First-principles data

Crystal; Space group; Functional; Modulus of rigidity (G) [GPa]; Elastic modulus [GPa]
Hg2Ru2O7; Fd-3m, #227; DFT (r2SCAN); 83; 216
VRu2Os3; P-62m, #189; DFT (r2SCAN); 197; 498
NiGaGe; F-43m, #216; DFT (r2SCAN); 46; 121
BaBi2O4; C2/m, #12; r2SCAN+rVV10; 19; 46
zinc iodide; P1, #1; DFT (r2SCAN); 8; 19
Ti2RuCu2; I4/mmm, #139; DFT (r2SCAN); 81; 212
Zr4TeSe7; P3m1; r2SCAN+rVV10; 23; 55
Rb2NaRuBr6; C2/m, #12; r2SCAN+rVV10; 8; 20
CuPo; P63mc, #186; r2SCAN+rVV10; 6; 17
LiSbSeS; Pnma, #62; r2SCAN+rVV10; 15; 40
ThScCu4; F-43m; DFT (r2SCAN); 43; 114
CrSb2O6; C2/c, #15; r2SCAN+U; 97; 244
TaGa2; Cmcm; DFT (r2SCAN); 97.4; 241
LiTbP4O12; C2/c; DFT (r2SCAN); 39; 96
Ca3Sc2Ti3O12; Ia-3d, #230; DFT (r2SCAN); 62; 158
CsSc6Fe2Os2Te2; P4/mmm; DFT (r2SCAN); 28; 69